With r2SCAN+rVV10, we obtain for the (100) face of BaAu2S2 (I41/amd) a surface energy of 0.6 J/m².
Calculations on the (100) face of K2Zn5As4 (Cmcm) with r2SCAN+rVV10 yield an ionization energy of 3.0 eV.
With r2SCAN meta-GGA, we obtain for a neutral missing nitrogen atom in SrHf3N4 (R-3m) (in the nitrogen-rich limit) a formation energy of 3.7 eV.
With r2SCAN+rVV10, we obtain for TlBiP2S6 (P21) a formation energy of -0.4 eV per atom.
With r2SCAN meta-GGA, we obtain for orthorhombic CaCl2 (Pnnm) a bulk modulus of 24 GPa.
Calculations on LaGaSn (P3m1) with r2SCAN+rVV10 yield a bulk modulus of 64 GPa.
With r2SCAN meta-GGA, we obtain for the (100) face of LaPm2Si4 (Immm) a work function of 3.3 eV.
With r2SCAN meta-GGA, we obtain for ordered AgIn0.5Ga0.5Se2 (I-42m) a volume of 26 Å³ per atom.